[r²SCAN+D3(BJ)] tantalum dioxide (space group P-3m1) (remark: without LO-TO splitting): maximum zone-center phonon frequency (no LO-TO splitting) = 598 cm-1
[GFN1-xTB (tight binding)] ordered MoS1.75Se0.25 (space group Cm) (remark: doubtful: it relaxed to a cell whose proportions differ from the given one's by over 8%): harmonic average of the effective mass of holes over crystal directions = 1.214 m_0